Crystal  Case  Functional  Remark  Number of contacts from film O to electrode Rh, normalized by interface area [per nm²]  Shortest distance from a film oxygen atom to an electrode rhodium atom [Å]  Mean interfacial bond length between film O and electrode Rh [Å]  Number of contacts from film F to electrode Rh, normalized by interface area [per nm²]  Shortest distance from a film fluorine atom to an electrode rhodium atom [Å]  Mean interfacial bond length between film F and electrode Rh [Å]
a shorted capacitor of polar (Pca21) Hf0.5Zr0.5O2 (111) between Rh(111) electrodes  6 cation planes thick, ordered alloy, fcc Rh strained to fit the film, abrupt single-domain model, polarization counted from cubic fluorite, with 1/2 O removed and 1/2 F added for each outermost cation at its top interface, polarized away from the top interface, at the interface that the polarization points away from  r²SCAN+rVV10  not checked against measurements  4.4  2.09  2.15  2.2  2.11  2.11